{"formula": "hydroxylated monoclinic ZrO2(-111) surface (4.5 bridging OH/nm²)", "case": "S atom (bonded to H and C, and to Zr of the surface; donating an H bond to O) of intact adsorbed EtSH, adsorbed at an areal density of 0.75/nm²", "xc": "r2SCAN+rVV10", "remark": "at best metastable, as a reacted form is lower", "bond length d(S-H) [Å]": 1.36, "bond length d(S-C) [Å]": 1.83, "sulfur–zirconium bond distance to the surface [Å]": 2.90, "H-to-acceptor separation in the H bond donated to oxygen [Å]": 2.08, "height above the topmost non-hydrogen atom of the adsorbate-free surface [Å]": 1.2}
{"formula": "elementary step MoOI2* + * → MoOI* + I* on Mo(321)", "xc": "harmonic transition-state theory on RPBE//rev-vdW-DF2", "log₁₀(k_−1/s⁻¹), reverse step, per site with θ = 1 for each reacting adsorbate, T = 300 °C": 8.5}
{"formula": "single Al atom on free-standing graphene with a V_C monovacancy, 2% biaxial tensile strain", "xc": "RPBE on r2SCAN+rVV10 geometries", "remark": "not checked against measurements; leaving the opening costs more", "penetration barrier through the sheet from the landing site [eV]": 0.89}
{"formula": "rhenium substituting for molybdenum in a free-standing 2H Janus MoSSe single layer", "xc": "r2SCAN+rVV10", "stable defect charge q (E_F = midgap) [e]": 1}
{"formula": "gas-phase reaction SnCl3(StBu) → SnCl3 + StBu", "xc": "ωB97M(2)//PBE0-D3(BJ)", "remark": "not checked against measurements", "ΔH_diss(298 K) of the bond [kJ mol⁻¹]": 283.8}
{"formula": "the gas-phase ion-pair formation e⁻ + SiCl2Br2 → SiCl2Br⁺ + Br⁻ + e⁻", "xc": "r2SCAN-D4//ωB97X-D3(BJ)", "remark": "not checked against measurements", "thermodynamic threshold (T = 0 K) [eV]": 8.31}
{"formula": "gaseous CFCl3", "case": "name: trichlorofluoromethane", "xc": "ωB97M-V//ωB97X-D3(BJ)", "weight of Cl 3p AOs in the MO of the attached electron (strongly stretched anion) [%]": 49, "weight of C 2p AOs in the MO of the attached electron (strongly stretched anion) [%]": 25, "weight of C 2s AOs in the MO of the attached electron (strongly stretched anion) [%]": 15, "weight of F 2p AOs in the MO of the attached electron (strongly stretched anion) [%]": 4, "share of the extra electron's orbital in the much stretched anion that lies outside the free atoms' occupied shells [%]": 5, "root-mean-square radius of the extra electron's orbital in the much stretched anion [Å]": 1.9}
{"formula": "Al–Cd pair (neutral atoms, isolated)", "case": "lowest state identified, spin-unrestricted SCF", "xc": "scalar-relativistic r2SCAN", "N↑ − N↓ at 1.1 Å separation": 3, "N↑ − N↓ at 1.2 Å separation": 3, "N↑ − N↓ at 1.3 Å separation": 3, "N↑ − N↓ at 1.4 Å separation": 3, "N↑ − N↓ at 1.5 Å separation": 3, "N↑ − N↓ at 1.6 Å separation": 1}
{"formula": "bare Pt(111) slab", "case": "reaction Ru(PhEt)(Et-chd) → Ru(Et-chd)* + PhEt* (Ru(PhEt)(Et-chd) = (1-ethyl-1,4-cyclohexadiene)(ethylbenzene)ruthenium), cell footprint 1.07 nm², gas pressure set to 10 Pa", "xc": "transition-state theory on optB88-vdW//r2SCAN+rVV10", "remark": "r2SCAN+rVV10 missed its lab check on sticking probabilities; a higher saddle may lie on the way; an upper limit; crowded by its periodic images; its electronic state is in doubt; no saddle was found; the adsorbed molecule has a nearly broken bond", "base-10 logarithm of the per-site net rate in s⁻¹ at 150 °C, assuming no competing reactions": 4.2, "base-10 logarithm of the per-site net rate in s⁻¹ at 250 °C, assuming no competing reactions": 4.1, "base-10 logarithm of the per-site net rate in s⁻¹ at 350 °C, assuming no competing reactions": 4.1, "base-10 logarithm of the per-site net rate in s⁻¹ at 450 °C, assuming no competing reactions": 4.0}
{"formula": "formation of the F⁺ fragment ion from gaseous CHF2CHF⁺ by neutral loss of CHF2CH", "case": "parent molecule: 1,2,2-trifluoroethyl radical", "xc": "ωB97M-V//ωB97X-D3(BJ)", "remark": "not checked against measurements", "dissociation energy (T = 0 K) [eV]": 13.49}
{"formula": "zinc-blende GaP", "sg": "F-43m, cubic", "case": "Ru dopant on a Ga site (RuGa)", "xc": "DD-RSH-CAM", "highest stable charge state [e]": 1}
{"formula": "a-InGaZnO (In:Ga:Zn = 1:3:2)", "case": "Ga atom (neighbours O at 1.83, 1.83, 1.87 and 1.88 Å; nearest metal Zn at 3.00 Å; 3.16 Å from the defect) at an O vacancy holding two H (charge +1; as two H on metals; the missing O was bonded to 1 In, 1 Ga and 2 Zn; nearest metals Ga at 1.7 Å, Zn at 1.9 Å, Zn at 2.3 Å, In at 2.8 Å and Zn at 3.5 Å)", "xc": "LAK on r2SCAN geometries", "remark": "a learned potential made the glass; this form is never the stable one in HSE06", "local s spin magnetization inside the PAW sphere [electrons]": -0.002, "p contribution to the atom's net spin in its projector augmented-wave (PAW) sphere [electrons]": -0.002, "local d spin magnetization in the PAW sphere [electrons]": 0.002}
{"formula": "amorphous-phase HfO2", "case": "reaction Hf-O + HBr → Hf-Br + H-O of one molecule with one Hf-O bond, minimum from a search over such bonds", "xc": "rev-vdW-DF2 on r2SCAN+rVV10 geometries", "remark": "the same calculation in r2SCAN+rVV10 missed its lab check on reaction energies; a learned potential made the glass; the search is unsure in glasses with a metal", "reaction energy relative to the gas-phase molecule and the pristine glass (negative = exothermic) [eV]": 0.10}
{"formula": "a-InGaZnO (In:Ga:Zn = 1:3:6)", "case": "O vacancy holding one H (charge 0; as H on metal; the missing O was bonded to 1 In and 2 Zn; nearest metals Zn at 1.8 Å, In at 2.2 Å, Zn at 2.5 Å, Zn at 2.8 Å and Zn at 3.0 Å)", "xc": "HSE06 on r2SCAN geometries", "remark": "not checked against measurements; a learned potential made the glass; it may ionize in a larger cell; this form is never the stable one in HSE06", "rms EPR linewidth ΔB_rms (whole pattern, In, Ga and H hyperfine structure) [mT]": 22.1, "rms EPR linewidth ΔB_rms (whole pattern, In, Ga and H hyperfine structure, top-contributing nucleus left out) [mT]": 14.1, "participation ratio (PR) of the spin density as a fraction of a roughly 150-atom cell": 0.059}
{"formula": "MoO2Cl* → MoO2* + Cl* on the Si-terminated Mo5Si3(110) surface", "xc": "optB88-vdW//rev-vdW-DF2", "remark": "this method puts whole depositions too far uphill", "surface reaction energy ΔE, each adsorbate in its own cell [eV]": -0.04}
{"formula": "second transition state of Si-O bond rupture in the wet etching of SiO2 by aqueous NH2O⁻ (cluster model Si(OSiH3)F2-OSiH3)", "case": "3 further explicit waters, etchant at 1 mol/L, associative path; at this point: Si-O forms", "xc": "B3LYP-D4/C-PCM", "Si–O distance to the leaving group [Å]": 1.720, "magnitude of the imaginary frequency ν‡ [1/cm]": 88, "silicon–oxygen separation along the forming bond [Å]": 2.705, "entering group–reaction centre–leaving group angle [deg]": 84}